Computed values

| Crystal | System | Method | Remark | Initial-state contribution to the O 1s binding energy shift from the average over O atoms in the defect-free film [eV] | Initial-state contribution to the O 1s binding energy shift, referenced to the same atom with no defect present [eV] |
|---|---|---|---|---|---|
| amorphous InGaZnO$_{4}$ cooled from the melt at 3 K/ps | O atom (bonded to 2 In, 1 Ga and 1 Zn; to 2 In and 1 Ga without the defect; 2.10 Å from the defect) at an O vacancy holding two H (charge 0; as two H on metals; the missing O was bonded to 2 In and 1 Zn; nearest metals In at 2.0 Å, In at 2.1 Å, Zn at 2.2 Å, Ga at 2.9 Å and Zn at 3.3 Å) | r2SCAN meta-GGA | not checked against measurements; a learned potential made the glass; with the core hole its sign may differ | 0.28 | 0.39 |
| amorphous In-Ga-Zn oxide (In:Ga:Zn = 1:3:2) | O atom (bonded to 2 Ga and 1 Zn; 3.44 Å from the defect) at interstitial H (charge -1; as a hydroxyl; nearest metals Ga at 2.3 Å, Zn at 2.5 Å, Ga at 2.8 Å, Zn at 2.8 Å and Ga at 2.9 Å) | r2SCAN meta-GGA | not checked against measurements; a learned potential made the glass; metals trap two of the electrons, and in HSE06 such forms are almost never as stable as charge +1; without the cell's charged background, about 0.2 eV higher per unit of positive charge; with the core hole its sign may differ | -0.20 | -0.26 |
| amorphous In-Ga-Zn oxide (In:Ga:Zn = 4:2:3) | O atom (bonded to 1 Ga and 2 Zn; 2.89 Å from the defect) at interstitial H (charge -1; as H on metal; nearest metals In at 1.9 Å, In at 1.9 Å, Ga at 2.8 Å, Ga at 2.9 Å and In at 3.2 Å) | r2SCAN meta-GGA | not checked against measurements; a learned potential made the glass; usually not the lowest form at this charge; without the cell's charged background, about 0.2 eV higher per unit of positive charge; with the core hole its sign may differ | -0.59 | -0.08 |